| Compound | Symmetry | Functional | E_f [eV/atom] |
|---|---|---|---|
| SrTh3Al8 | Pmmn, #59 | DFT-r2SCAN | -0.43 |